First-principles data

When rhombohedral InSc4N5 [R-3m] (ε_biax = +1.5% in the (0001) plane) is calculated with PET-MAD-S 1.6 (machine-learned potential), the strain-induced change in total energy is 7.327 meV/atom and the average in-plane normal stress (+ tensile, − compressive) is 6.590 GPa.